Task: estimate the HSE06-D3(BJ)//r2SCAN+rVV10 result for the etch step (*Si)GeI3 + H2O(g) → *SiH + GeI3(OH)(g) (H2O breaking the last Ge-Si back bond) on Si(111) surface with each topmost Si atom bonded to one H atom (1.15 nm² supercell) (remark: a structure isn't fully relaxed; its electronic state is in doubt; its k-points omit Γ, so the gap may be too wide).
Answer: calculated band gap of the thin slab at the transition state, including surface states 0.63 eV